{"compound": "GeWO₄", "space_group": "P2₁3", "method": "r²SCAN+U", "formation energy [eV per atom]": -1.8}
{"compound": "Zr₂B₂C", "space_group": "R-3m", "method": "r2SCAN", "formation energy [eV per atom]": -1.0}
{"compound": "MgZn₃Sb₄", "space_group": "P2₁", "method": "r²SCAN+rVV10", "formation energy [eV per atom]": -0.1}
{"compound": "GaSnNbO₆", "space_group": "I-4", "method": "r2SCAN", "formation energy [eV per atom]": -2.3}
{"compound": "NaLi2ErO3", "space_group": "P21/c", "method": "r2SCAN", "formation energy [eV per atom]": -2.6}
{"compound": "andalusite-type Al₂GeO₅", "method": "r2SCAN", "formation energy [eV per atom]": -2.7}
{"compound": "Ti4Be2ZnB4", "space_group": "Cmmm", "method": "PBEsol", "formation energy [eV per atom]": -0.7}
{"compound": "CaMg2N2", "space_group": "P-3m1", "method": "r2SCAN", "formation energy [eV per atom]": -1.0}
{"compound": "Cd₂Ge₂Te₃Se", "space_group": "R3m", "method": "r²SCAN+rVV10", "formation energy [eV per atom]": -0.3}
{"compound": "LaZnAl₃As₄O", "space_group": "P3m1", "method": "PBEsol", "formation energy [eV per atom]": -1.0}
{"compound": "PbLaInTe3", "space_group": "Imm2", "method": "r²SCAN+rVV10", "formation energy [eV per atom]": -1.0}
{"compound": "Al₃Sb₄", "space_group": "R3m", "method": "r²SCAN+rVV10", "formation energy [eV per atom]": -0.2}
{"compound": "W₃Mn", "space_group": "Fm-3m", "method": "r2SCAN", "formation energy [eV per atom]": 0.2}
{"compound": "Sc₃Zr₃TaN₈", "space_group": "C2/m", "method": "r2SCAN", "formation energy [eV per atom]": -1.9}
{"compound": "SrZn2Sb2", "space_group": "P-3m1", "method": "r²SCAN+rVV10", "formation energy [eV per atom]": -0.6}
{"compound": "Pd₁₂O₆BrCl₁₁", "space_group": "C2", "method": "r2SCAN", "formation energy [eV per atom]": -0.6}